Calculations on F at an interstitial site in N1 V1 [P-6m2, hexagonal] (under 1 bar each of HF and H2, if no compound forms) with r2SCAN+rVV10 on rescaled r2SCAN geometries (remark: not checked against measurements) yield a log₁₀ solubility of F (F/host atomic ratio) at 100 °C of -68.8, a log₁₀ solubility of F (F/host atomic ratio) at 400 °C of -40.7 and a log₁₀ solubility of F (F/host atomic ratio) at 800 °C of -27.6.

Calculations on F at an interstitial site in Mo1 N1 [Pnma, orthorhombic] (under 1 bar each of HF and H2, if no compound forms) with RPBE on rescaled r2SCAN geometries (remark: not checked against measurements; the defect's cell may have distorted, which slightly raises its energy) yield a log₁₀ solubility of F (F/host atomic ratio) at 100 °C of -69.2, a log₁₀ solubility of F (F/host atomic ratio) at 400 °C of -40.7 and a log₁₀ solubility of F (F/host atomic ratio) at 800 °C of -27.5.